DFT results

Crystal; Space group; Case; Method; Result
Sb4TeSe3Cl4; P3m1, trigonal; (0001) biaxial strain, ε = -1.6%; r²SCAN+D3(BJ); mean electron effective mass 0.25 electron masses
Rh3IrZr4As4; P-43m, cubic; -; PET-OMAD-S+D3(BJ) (machine-learned potential); bulk modulus 190 GPa
Zn6W; Fm-3m, cubic; -; optB88-vdW; bulk modulus 114 GPa
Sr2AsI; R-3m, rhombohedral; -; DFT-r2SCAN; bulk modulus 29 GPa
Ag2Cu7; P-31m, trigonal; -; EAM (force field); "shear modulus (Hill average) 18.02 GPa; Young's modulus (Hill average) 51.27 GPa; elastic constant C11 147.4 GPa; elastic constant C12 94.42 GPa; elastic constant C13 85.18 GPa; elastic constant C33 170.7 GPa"
Ga6InN7; R3m, rhombohedral; uniaxially strained by -0.5% along [1-100]; DFT-r2SCAN; "hole mass (harmonic mean over directions) 0.625 m_e; energy relative to the unstrained cell 0.277 meV/atom; uniaxial stress, positive in tension -1.289 GPa"
Ga6AuAg2Ni3Pd3; R3, rhombohedral; -; DFT-r2SCAN; volume 15.5 Å³ per atom
Ga8Se5S3; P3m1, trigonal; (0001) biaxial strain, ε = +2%; HSE06@PBE; calculated band gap 1.48 eV